According to SevenNet-0 (machine-learned potential), HfTi3N4 (Cmmm) has a formation energy from the elements of -1.79 eV atom⁻¹.